DFT results

HSE run on trigonal Al1 In2 N3 [P3m1] finished: calculated largest spacing between adjacent energy levels near the Fermi level = 1.395 eV, calculated gap between the highest occupied and lowest unoccupied levels = 1.395 eV
AM05 run on F1 Ga1 S1, bromine incorporated on the sulfur sublattice in a sheet, sublattice concentration 1/12 finished: calculated largest spacing between adjacent energy levels near the Fermi level = 3.400 eV, calculated gap between the highest occupied and lowest unoccupied levels = 0.000 eV